PBEsol gives trigonal NbSnS2Se2 (P-3m1) a DOS near EF (about ±0.2 eV) of 0.372 states/eV per atom.
BLYP predicts that MgInSnSb (P4mm) (on the lattice of MgInSnBi) (remark: doubtful) has a DOS near EF (about ±0.2 eV) of 0.395 states/eV per atom.
rVV10 predicts that Pt2TaS6 (C2/m) has a DOS near EF (about ±0.2 eV) of 0.589 states/eV per atom.
HSE06 predicts that L1₁-ordered PtCu (+1.6% biaxial strain in the (10-10) plane) has a DOS near EF (about ±0.2 eV) of 0.273 states/eV per atom and a mean carrier speed at the Fermi energy of 11.27 10⁵ m/s.
LDA gives tetragonal O (I4/mmm) (at 4 GPa, started as I4/mmm) a DOS near EF (about ±0.2 eV) of 0.363 states/eV per atom and a mean carrier speed at the Fermi energy of 5.890 10⁵ m/s.
OFR2 predicts that tetragonal CaPdRuGe2 (I-4m2) has a DOS near EF (about ±0.2 eV) of 0.339 states/eV per atom.
WC gives hexagonal MgAu2Ga (P63/mmc) a DOS near EF (about ±0.2 eV) of 0.222 states/eV per atom.
WC predicts that tetragonal TiRu2Ni (P4/mmm) has a DOS near EF (about ±0.2 eV) of 0.995 states/eV per atom and a mean carrier speed at the Fermi energy of 3.904 10⁵ m/s.
rVV10 gives rhombohedral Bi3S4 (R-3m) (+0.8% biaxial strain in the (0001) plane) a DOS near EF (about ±0.2 eV) of 0.357 states/eV per atom, an energy relative to the unstrained structure of 0.736 meV atom⁻¹ and an average in-plane normal stress (+ tensile, − compressive) of 0.669 GPa.
WC gives rhombohedral Hg3Zn2Te5 (R-3m) (remark: doubtful: the k-mesh, or the interpolation on it, may be too coarse) a DOS near EF (about ±0.2 eV) of 0.478 states/eV per atom.
PBEsol gives orthorhombic Hf3B4 (Immm) (at 10 GPa) (remark: doubtful: the average over energy may be far from the value at the Fermi level itself, and can even change the other way) a DOS near EF (about ±0.2 eV) of 0.380 states/eV per atom.
Measurements on U2N2S (P-3m1) find an ordered moment of 1.3 μB (for U, 4.2 K). PBEsol predicts that trigonal U2N2S (P-3m1) has a DOS near EF (about ±0.2 eV) of 1.644 states/eV per atom, an electron spin polarization in an energy window around EF of 50.55 % and a highest spin moment of any atom of 0.871 Bohr magnetons.
LDA predicts that trigonal Hf2NbSe3Te3 (P3m1) (+2% biaxial strain in the (0001) plane) has a DOS near EF (about ±0.2 eV) of 0.457 states/eV per atom.
GAM predicts that cubic Sc4GeTe3 (Pm-3m) has a DOS near EF (about ±0.2 eV) of 0.507 states/eV per atom, a Voigt–Reuss–Hill shear modulus of 27.74 GPa, a Young's modulus E in the Hill approximation of 71.68 GPa, an elastic tensor component C11 of 133.6 GPa, an elastic tensor component C12 of 19.42 GPa and an elastic tensor component C44 of 16.32 GPa.
r2SCAN predicts that orthorhombic MnPt2Al (Cmmm) (+2% biaxial strain in the (010) plane) (remark: not the ground state) has a DOS near EF (about ±0.2 eV) of 0.344 states/eV per atom, a mean carrier speed at the Fermi energy of 6.447 10⁵ m/s, an electron spin polarization in an energy window around EF of 21.18 %, a highest spin moment of any atom of 4.150 Bohr magnetons, an orbital moment m_orb of the most strongly magnetic element of 0.028 Bohr magnetons and an energy relative to the unstrained structure of 7.397 meV atom⁻¹.
HSEsol gives AuPd4In (Cmmm) a DOS near EF (about ±0.2 eV) of 0.249 states/eV per atom.
PBEsol gives monoclinic WIr2 (C2/m) a DOS near EF (about ±0.2 eV) of 0.813 states/eV per atom, a Voigt–Reuss–Hill shear modulus of 188.7 GPa, a Young's modulus E in the Hill approximation of 483.1 GPa, a Poisson's ratio (Hill) of 0.280, a longitudinal wave velocity of the polycrystalline aggregate of 5.338 km s⁻¹ and a polycrystalline transverse sound velocity of 2.950 km s⁻¹.
OFR2 predicts that trigonal Ta2TiSiC4 (P3m1) has a DOS near EF (about ±0.2 eV) of 0.477 states/eV per atom.
LDA predicts that B2 GeTe has a DOS near EF (about ±0.2 eV) of 0.632 states/eV per atom and a mean carrier speed at the Fermi energy of 9.513 10⁵ m/s.
LAK gives hexagonal Ti4InSn (P-6m2) a DOS near EF (about ±0.2 eV) of 0.894 states/eV per atom.
vdW-DF-C09 predicts that rhombohedral Cd4SnS5 (R-3m) has a DOS near EF (about ±0.2 eV) of 0.092 states/eV per atom.
rSCAN gives α-Ti (remark: doubtful: the average over energy may be far from the value at the Fermi level itself, and can even change the other way) a DOS near EF (about ±0.2 eV) of 0.956 states/eV per atom.
PBEsol predicts that tetragonal Cd5S2Se3 (I4/mmm) has a DOS near EF (about ±0.2 eV) of 0.213 states/eV per atom.
r2SCAN gives orthorhombic PtNi4 (Immm) a DOS near EF (about ±0.2 eV) of 1.210 states/eV per atom, an electron spin polarization in an energy window around EF of -73.76 % and a highest spin moment of any atom of 0.796 Bohr magnetons.